DFT results

In0.5Ga0.5As(110) (clean surface), surface Ga atom (bonded to 3 As, and to Cl of the adsorbate; 0.4 Å below the adsorbate-free surface's top heavy atom) beside reacted Si2Cl6 (split into Cl5Si2 (on As) and Cl (on Ga)), adsorbed at an areal density of 0.69/nm² | r²SCAN+rVV10 (remark: the alloy is an ordered stand-in; other products may be lower) | minimum Ga–As bond length: 2.44 Å | largest bond length d(Ga–As): 2.57 Å | substrate–adsorbate bond distance d(Ga–Cl): 2.20 Å